Simulation summary

Q: What does PBEsol+DMFT give for CuSiO$_{3}$ [Pmma] (remark: not the ground state)?
A: The largest lasting moment of a d shell in the paramagnet is 0.856 μB and the largest instantaneous moment of a d shell is 0.936 μB.

Q: What does HSE06 hybrid DFT give for a neutral La-on-Ca antisite in CaLa3Se4 [Pm-3m] (32-atom cell, from the pure elements) (remark: doubtful: it includes the strain energy of another functional's geometry)?
A: The formation energy is -0.30 eV.

Task: estimate the SCAN result for the (100) facet of KHBr$_{2}$ [I4/mcm] (3.6 Å film) (remark: doubtful: it includes the strain energy of another functional's geometry).
Answer: surface energy 0.16 J/m²

Task: estimate the PET-OMAD-S (machine-learned potential) result for Ca$_{2}$Pd$_{6}$Ge$_{3}$ [P$\bar{6}$2m].
Answer: volume 17.9 Å³ per atom

Q: What does GGA-PBEsol give for a v$_{\mathrm{Ga}}^{0}$ center (next to 1 Ga, 1 Ir and 7 Sc) in Sc$_{3}$IrGa$_{3}$ [C2/m] (42-atom cell, from the pure elements)?
A: The formation energy is 1.35 eV.

Q: What does HSE06 hybrid DFT give for the (110) facet of Ru$_{2}$AlSi [P4/mmm] (4.1 Å film)?
A: The density of states within about 0.2 eV of the Fermi level is 0.351 states/eV per atom.

Task: estimate the PET-OMAD-S+D3(BJ) (machine-learned potential) result for a Bi$_{\mathrm{Si}}$ center (site 3 of 5) in 15R-SiC (1 in 20).
Answer: substitution energy 5.39 eV

Q: What does PET-OMat-S (machine-learned potential) give for LaRuNiAs$_{2}$ [P4/nmm]?
A: The formation energy is -0.84 eV per atom.

Task: estimate the SevenNet-l3i5 (machine-learned potential) result for V$_{2}$MnPd$_{6}$ [C2/m].
Answer: volume 14.6 Å³ per atom

Task: estimate the PET-OMat-S (machine-learned potential) result for Ca substituting for Zn (site 2 of 2) in 4H-ZnS [P63mc] (1 in 16).
Answer: substitution energy -1.48 eV

Task: estimate the r²SCAN+SOC result for MgRh$_{2}$PtB [P4/mmm].
Answer: density of states within about 0.4 eV of the Fermi level 0.604 states/eV per atom

Q: What does r²SCAN+rVV10 give for Ir3Rh [P63/mmc]?
A: The computed band gap is 0.00 eV.